Simulation summary

Formula, Space group, System, Functional, Result
PtAuSn2, P-3m1, -, r2SCAN, "near-Fermi-level density of states (DOS, window half-width ≈ 0.2 eV) 0.410 states/eV per atom; mean Fermi velocity ⟨vF⟩ 8.158 10⁵ m/s"
FeSi, P63/mmc, started as NiAs type, LDA, "near-Fermi-level density of states (DOS, window half-width ≈ 0.2 eV) 0.732 states/eV per atom; mean Fermi velocity ⟨vF⟩ 3.709 10⁵ m/s; spin polarization P close to the Fermi level -18.89 %; maximum spin magnetic moment on a single atom 0.961 μB"